Calculated properties

- CoRh₂Se₄ (C2/m, monoclinic): DFT (r2SCAN) formation energy per atom -0.44 eV atom⁻¹
- SrO2 (I4/mmm): HSEsol formation energy per atom -2.00 eV atom⁻¹ [observed: formation enthalpy = -156.4 kcal/mol, or -2.261 eV/atom (single crystal, 298 K)]